DFT results

| crystal | symmetry | theory | energy of formation [eV per atom] |
|---|---|---|---|
| trigonal Al3As8Ga5 | P3m1 | PET-OMat-S (machine-learned potential) | -0.38 |
| ZrPdCuSn | F-43m | RPA@r2SCAN | -0.57 |
| rhombohedral Bi2K4Zn | R-3m | PET-OMAD-S (machine-learned potential) | -0.35 |
| cubic Cu2GaTi | F-43m | TM | -0.23 |